DFT results

InGaZnO$_{4}$ (space group P2/m, #10), point defect S$_{O}$, ordered cation arrangement, O site bonded to 3 In and 1 Zn at 2.12 Å on average, net magnetization 0 μB (q = +4), 1 μB (q = +3) by DFT (r2SCAN) (remark: it has rearranged away from the named sites; one charge is never the lowest (negative U); an unsure charge correction; this method missed its lab check) → (4+/3+) charge transition level above the VBM 0.83 eV, (4+/3+) charge transition level below the CBM 0.96 eV
a-SiO$_{2}$ with an OH site density of 4.1 sites/nm², reaction O-H* + MoCl5 → O-MoCl4* + HCl at a full inhibitor layer of benzotriazole (bound by benzotriazole + OH* → C6H4N3* + H2O; 2.1 per nm²), 1.45 nm² supercell by r2SCAN+rVV10 (remark: one patch of a glass that a learned potential made; the slab has a lower form) → Bader net atomic charge of the reacting Mo at the saddle point 2.20 e, Bader net atomic charge of the reacting Cl at the saddle point -0.49 e
AlMe2(OiPr) adsorbed on Si(100)-(2×1), with one H on each dimer atom, molecular adsorbate, areal density 0.85 nm⁻² by ωB97M-V//r2SCAN+rVV10 (remark: not checked against measurements; counts from the monomer, though the vapour can be largely dimers; at best metastable, as a reacted form is lower in r2SCAN+rVV10) → electronic adsorption energy ΔE$_{ads}$, exothermic negative -0.65 eV